Crystal; Symmetry; Case; Functional; Remark; Result
alpha-quartz SiO2; P3221; F on O's site next to a vacancy of O, net spin 1 μB at charge 0 and 0 μB at charge -1, in a metastable form at charge 0; HISS; it has rearranged away from the named sites; "mass-weighted displacement ΔQ between the charge states (0/-1) 7.69 amu^½ Å; largest displacement of an atom between the charge states (0/-1) 0.77 Å"
diamond cubic silicon; Fd3̄m; tellurium–carbon defect pair (Te_Si–Cᵢ), net spin 1 μB at charge +1 and 0 μB at charge 0; DFT-HSE06; -; "mass-weighted displacement ΔQ between the charge states (+1/0) 1.09 amu^½ Å; largest displacement of an atom between the charge states (+1/0) 0.11 Å"